Calculated properties

Crystal, Space group, Case, Functional, Surface energy [J/m²]
(010)-oriented Gd7HfV7SiO32 surface, #42, -, r2SCAN meta-GGA, 0.66
Ti3Mo2GeC4, P63/mmc, (10-11) surface, DFT (PBEsol), 2.33
(113)-oriented MoAlSi surface, #43, -, r2SCAN meta-GGA, 2.14
(11-20)-oriented Be4TeSe3 surface, #156, -, r2SCAN+rVV10, 0.51